With hybrid DFT (HSE06), we obtain for C-site O near the boundary between SiO2 and polar-face 4H-SiC (6.2 Å into the 4H-SiC from interface 2, the C face, (000-1), of 4H-SiC against SiO2, at a site bonded to 4 Si) (remark: one site in one model; this method missed its lab check) an effective U for charge state +1 of 0.30 eV.